DFT results

| crystal | system | functional | remark | ECN of cation layer 1 from the higher-vacuum-level face | ECN of cation layer 2 from the higher-vacuum-level face | ECN of cation layer 3 from the higher-vacuum-level face | ECN of cation layer 4 from the higher-vacuum-level face | ECN of cation layer 5 from the higher-vacuum-level face |
|---|---|---|---|---|---|---|---|---|
| a free-standing (101) film of 5 cation layers cut from tetragonal (P42/nmc) HfO2 | indexed on a 3.6 × 3.6 × 5.2 Å cell, with 4 H2O taken up on each face per 45 Å² cell | r2SCAN+rVV10 | not checked against measurements; it may have no barrier to the lower form; some molecules are loosely bound and turn easily; sensitive to the arrangement of H; only metastable | 6.6 | 6.5 | 6.6 | 6.5 | 6.5 |